DFT results

| crystal | symmetry | case | theory | remark | result |
|---|---|---|---|---|---|
| RbAg3I6 | Cmmm | - | r2SCAN meta-GGA | - | crystallographic density Dx 5.125 g/cc; mean NN distance 2.880 angstrom; unit cell dimension a 10.46 angstrom; unit-cell edge length b 15.59 angstrom; cell length c 4.653 angstrom; average distance from the I site to the atoms in its nearest-neighbour shell 2.954 angstrom |
| S1 Se3 Sn1 Ti1 | Pm | - | MACE-MPA-0 (machine-learned potential) | doubtful: it includes the strain energy of another functional's geometry | E_form -0.72 eV per atom |
| Br1 P1 Pb1 Sr1 | R3m | - | r²SCAN+rVV10 | - | unit cell dimension a 4.248 angstrom; cell length c 23.68 angstrom; crystallographic density Dx 5.460 g/cc; mean NN distance 2.947 angstrom; shortest center-to-vertex distance in the P coordination polyhedron 2.841 angstrom; longest P–neighbour distance in the first coordination sphere 3.026 angstrom |
| Ag1 F6 Ni1 Rb2 | Fm-3m | - | TASK | - | total magnetic moment per atom 0.10 μB per atom |
| Nb1 Se2 Te2 Ti1 | P3m1 | - | BEEF-vdW | - | average DOS within approximately ±0.2 eV of the Fermi level 0.639 states/eV per atom |
| RhAlCu2 | Pmm2 | - | r2SCAN meta-GGA | - | bulk modulus B 170 GPa |
| Ge7 Se6 Te1 | C2/m | at a pressure of 1.5 GPa | r2SCAN meta-GGA | - | unit cell dimension a 17.35 angstrom; unit-cell edge length b 3.982 angstrom; cell length c 9.730 angstrom; crystallographic density Dx 5.914 g/cc; mean NN distance 2.768 angstrom; shortest center-to-vertex distance in the Se coordination polyhedron 2.741 angstrom |
| Al2 Lu3 N1 Sc3 | Fmm2 | - | GGA-PBEsol | - | average DOS within approximately ±0.2 eV of the Fermi level 0.811 states/eV per atom |